| Compound | Case | Theory | Remark | Thermochemical threshold energy at 0 K [eV] |
|---|---|---|---|---|
| gas-phase dissociative ionization e⁻ + P(vinyl) → P⁺ + C2H3 + 2 e⁻ | - | r2SCAN-D4//ωB97X-D3(BJ) | not checked against measurements | 14.09 |
| dissociative (e,2e) reaction of gas-phase H₂NCH₂CH₂NH₂ leading to atomic H and rearranged NH₂CH₂CH₂NH⁺ | parent molecule: ethylenediamine | PBE0-D3(BJ)//ωB97X-D3(BJ) | - | 9.12 |
| electron-impact ion-pair formation from gas-phase SiH₂(C₂H₄) producing SiH₂⁻ and C₂H₄⁺ | - | r2SCAN-D4//ωB97X-D3(BJ) | not checked against measurements | 10.99 |
| F⁻ + HfF⁺ ion-pair channel of gas-phase HfF₂ under electron impact | - | PBE0-D3(BJ)//ωB97X-D3(BJ) | not checked against measurements; the spin-orbit correction may lower a closed shell slightly too much | 10.48 |
| gas-phase dissociative ionization e⁻ + Ru(EtCp)(CO)2 → Ru(CO)2 + EtCp⁺ + 2 e⁻ | - | PBE0-D3(BJ)//ωB97X-D3(BJ) | not checked against measurements; a ground state's spin is unsure | 11.88 |
| the gas-phase dissociative ionization e⁻ + BHEt → BEt + H⁺ + 2 e⁻ | - | r2SCAN-D4//ωB97X-D3(BJ) | not checked against measurements | 17.13 |
| gas-phase DEA pathway of Sn(OH)₃ with Sn(OH)₂⁻ as the ionic fragment and OH as the neutral fragment | - | ωB97M-V//ωB97X-D3(BJ) | not checked against measurements | 1.25 |
| dissociative (e,2e) reaction of gas-phase NbOF leading to neutral NbO and the F⁺ ion | - | CCSD(T)//ωB97X-D3(BJ) | not checked against measurements; some of this molecule's thresholds have a large triples correction | 23.10 |
| the gas-phase ion-pair formation e⁻ + PbMe2 → PbMe⁺ + CH3⁻ + e⁻ | - | CCSD(T)//ωB97X-D3(BJ) | not checked against measurements | 8.59 |
| gas-phase ion-pair formation e⁻ + AlMeCl2 → AlMeCl⁺ + Cl⁻ + e⁻ | - | B2GP-PLYP-D3(BJ)//ωB97X-D3(BJ) | not checked against measurements | 8.45 |
| gas-phase ionizing electron–GeCl₃(NSi₂H₆) collision yielding GeCl₃ + NSi₂H₆⁺ + 2e (fragment ion rearranged) | - | ωB97M-V//ωB97X-D3(BJ) | not checked against measurements | 9.54 |
| gas-phase dissociative ionization e⁻ + Al(CH2Ph)Cl2 → Al(CH2Ph)Cl⁺ (rearranged) + Cl + 2 e⁻ | - | ωB97M-V//ωB97X-D3(BJ) | not checked against measurements | 11.43 |
| the gas-phase dissociative ionization e⁻ + AsO2Br → AsO2 + Br⁺ + 2 e⁻ | - | r2SCAN-D4//ωB97X-D3(BJ) | not checked against measurements | 13.92 |
| dissociative electron attachment to gas-phase BF(OH) forming OH⁻ and BF | - | r2SCAN-D4//ωB97X-D3(BJ) | not checked against measurements | 2.73 |
| gas-phase reaction e + TiCl → Cl⁺ + Ti + 2e | - | PBE0-D3(BJ)//ωB97X-D3(BJ) | not checked against measurements; a ground state's spin is unsure | 17.68 |
| the gas-phase dissociative electron attachment e⁻ + SiOF(OH) → SiOF + OH⁻ | - | PBE0-D3(BJ)//ωB97X-D3(BJ) | not checked against measurements | 3.55 |
| gas-phase dissociative electron attachment e⁻ + PHMe → PMe⁻ + H | - | ωB97M-V//ωB97X-D3(BJ) | not checked against measurements | 2.60 |
| gas-phase negative ion formation via e⁻ + NiO₂ → NiO + O⁻ | - | CCSD(T)//ωB97X-D3(BJ) | not checked against measurements; a ground state's spin is unsure | 1.27 |
| gas-phase dissociative ionization e⁻ + InMe3(NCMe) → InMe2(NCMe) + CH3⁺ + 2 e⁻ | NCMe: acetonitrile | ωB97M-V//ωB97X-D3(BJ) | not checked against measurements | 12.58 |
| dissociative (e,2e) reaction of gas-phase TaH₂Cl₃ leading to neutral TaHCl₃ and the H⁺ ion | - | B2GP-PLYP-D3(BJ)//ωB97X-D3(BJ) | not checked against measurements | 16.11 |
| dissociative (e,2e) reaction of gas-phase C₆F₁₄ leading to atomic F and rearranged CF₃CF₂CFCF₂CF₂CF₃⁺ | parent molecule: perfluorohexane | PBE0-D3(BJ)//ωB97X-D3(BJ) | - | 13.97 |
| the gas-phase dissociative electron attachment e⁻ + Sr(OH) → Sr + OH⁻ | - | ωB97M-V//ωB97X-D3(BJ) | not checked against measurements | 2.23 |
| gas-phase dissociative electron attachment e⁻ + InMeCl2 → InCl2⁻ + CH3 | - | ωB97M-V//ωB97X-D3(BJ) | not checked against measurements | -0.60 |
| gas-phase electron-impact dissociative ionization AlCl(NH₂) + e⁻ → NH₂⁺ + AlCl + 2e⁻ | - | ωB97M-V//ωB97X-D3(BJ) | not checked against measurements | 13.40 |